Computed values

r²SCAN run on Na3PO4 [Pmn2_1, No. 31] finished: max. k_t² = 9.9 %, largest d_33 over all crystal orientations = 12.8 pC/N, largest e_33 over all crystal orientations = 0.63 C/m2, maximum e31,f = 0.62 C/m2, maximum piezoelectric voltage constant g_33 = 238.4 mV m/N, highest thin-film figure of merit for energy harvesting (e31,f²/ε) = 8.4 GPa
r²SCAN run on beta-Ge3N4 [P63/m] finished: heat of formation = -0.16 eV/atom; vs lab value: Ge3N4 (phase not stated): formation enthalpy -0.0967 eV/atom (298 K)
r2SCAN with spin-orbit coupling run on AgIn2AsSe2 [R3m] finished: r2SCAN+SOC band gap = 0.00 eV, topological bandgap E_g from r2SCAN = 0.00 eV
linear response in PBEsol run on SrPdP [P6_3/mmc, No. 194] finished: total EPC strength = 0.49
r²SCAN run on Ba2IrH4 [I4/mmm] finished: net magnetic moment μ = 0.00 μ_B/atom
anisotropic Eliashberg theory in PBEsol run on TaNb2C3 [P63/mmc] finished: anisotropic Eliashberg T_c = 9.8 K
HSE run on Hg2GeS4 [P-42m, No. 111] finished: computed minimum direct band gap = 1.91 eV
HSE run on K3ReNCl5 [P1, No. 1] finished: computed minimum direct band gap = 2.22 eV
r²SCAN run on CaMgZr2N4 [R-3m] (remark: without LO-TO splitting) finished: highest Γ-point phonon frequency = 649 1/cm
r²SCAN run on NaMg2CdIn2 [P4/mmm, No. 123] finished: mass per unit volume = 4.94 g/cm^3, energy above the lowest-energy combination of other phases = 21 meV per atom, cohesive energy E_c = 1.88 eV/atom, N(E_F) = 0.36 per eV per atom
r2SCAN+rVV10, from the optical spectrum run on ThCuSi [P6_3/mmc, No. 194] finished: plasma frequency of the conduction electrons = 3.29 eV
isotropic Eliashberg theory in PBEsol run on LiCu2Sn [P6_3/mmc, No. 194] finished: superconducting critical temperature T_c from the isotropic Eliashberg equations = 0.0 K
G₀W₀@r2SCAN (with r2SCAN's spin-orbit coupling added) run on SrP [P-62m] finished: computed G0W0+SOC direct band gap = 2.14 eV, computed G0W0+SOC direct–fundamental gap difference = 0.61 eV
r²SCAN run on tetragonal Ni12P5 finished: solar absorption efficiency of a flat surface = 44 %, LSPR quality factor −ε′/ε″ (λ = 633 nm) = 0.15, optical reflectance for 633 nm light = 55 %, difference in reflectivity between polarization directions at a wavelength of 633 nm = 4 points, intermediate-to-maximum principal plasma frequency ratio = 0.84, light transmittance τ_v of a layer of thickness 10 nm under daylight illumination = 28 %
phonons alone in PBEsol, at 300 K, with spin-orbit coupling run on Ta2WOs [Fm-3m, No. 225] finished: intrinsic (phonon-limited) resistivity ρ_e-ph at T = 300 K with spin-orbit coupling (SOC) = 11.27 μΩ cm, electron mean free path at 300 K including spin-orbit coupling = 25.4 nm
r2SCAN+rVV10 run on HgZn2S3 [Imm2] finished: largest principal effective mass of holes = 3.09 m₀, energy separation to the next band at the valence band maximum = 0.08 eV, minimum interband spacing to the next-higher band over near-edge electron states = 2.66 eV, minimum splitting between the top two valence bands near the VBM = 0.01 eV, average effective mass of the heavier carrier = 0.65 m₀